crystal & system & theory & remark & result \\
\hline
hydroxylated m-ZrO₂(-111) slab carrying 4.5 bridging OH per nm² & reaction O-H* + Hf(NMe2)4 → O-Hf(NMe2)3* + HNMe2 (Hf(NMe2)4 = tetrakis(dimethylamido)hafnium) at a full inhibitor layer of butylphosphonic acid (bound by BuPO3H2 + OH* → PC4H10O3* + H2O; 4.5 per nm²), less one molecule per cell,, 1.33 nm² cell, gas at 10 Pa & transition-state theory on r²SCAN+rVV10 & not checked against measurements; a higher saddle may lie on the way; an unconfirmed saddle; the reference layer relaxed to a lower form; with estimated vibrations & log10 of the first-order pre-exponential factor for reaction of the adsorbed species in s⁻¹ at 250 °C 7.1; log10 of the rate constant from the adsorbed state in s⁻¹ at 250 °C -8.4 \\
methylated amorphous SiO2 (a model of SiOCH), with 2.8 Si-CH3 and 1.4 OH per nm² & reaction HCOOH → O2CH* + H* (by O-H scission, opening one of the surface's Si-O bonds), 1.45 nm² cell & optB88-vdW//r²SCAN+rVV10 & not checked against measurements; one patch of a glass that a learned potential made; the slab may have a lower form & ΔE_rxn (separated reactants → adsorbed products) 0.19 eV \\